First-principles data

Q: What does r2SCAN+rVV10 give for a (01$\bar{1}$8)-oriented CuPt-ordered In$_2$SbAs surface (R3m, rhombohedral)?
A: The surface energy per unit area is 0.6 J m-2.

Q: What does HSE06 give for InCu$_2$BSe$_4$ (I$\bar{4}$, tetragonal)?
A: The computed band gap is 1.8 eV.

Q: What does r2SCANh give for Ag$_7$LiGe$_4$Se$_4$S$_8$ (P1, triclinic)?
A: The heat of formation is -0.4 eV atom⁻¹.

Task: estimate the DD-r2SCANH with spin-orbit coupling result for Li$_2$RbAsSe$_4$ (I$\bar{4}$2m, tetragonal).
Answer: computed band gap 2.5 eV

Task: estimate the r2SCAN result for a (211)-oriented CoFeZr surface (Imma, orthorhombic).
Answer: surface energy per unit area 2.3 J m-2

Task: estimate the r2SCAN+rVV10 result for a (010)-oriented K$_2$TeOF$_4$ surface (Cmcm, orthorhombic).
Answer: surface energy per unit area 0.2 J m-2

Q: What does r2SCAN, against HSE06's band edges give for N on O's site in Y3ScO6 (Ia-3)?
A: The classical capture barrier height in the configuration coordinate diagram is 1.07 eV and the acceptor-related emission peak energy is 2.02 eV.

Q: What does r2SCAN give for SnNb$_3$H (Ama2, orthorhombic)?
A: The cell volume per atom is 15 Å3/atom.

Q: What does r2SCAN give for MnGaSn (I4/mmm)?
A: The heat of formation is -0.1 eV atom⁻¹.

Q: What does r2SCAN give for a (10$\bar{1}$4)-oriented BiSc$_2$Se surface (R$\bar{3}$m, rhombohedral)?
A: The r2SCAN E$_{ads}$(H$_2$O, molecular) is -0.85 eV.

Q: What does G₀W₀@r2SCAN give for V$_3$LaBa$_3$O$_{12}$ (Cm, monoclinic)?
A: The computed E$_g$ (G0W0) is 5.84 eV.

Task: estimate the r2SCAN result for BiAs (bismuth arsenide) (R3m, rhombohedral).
Answer: B$_0$ 40 GPa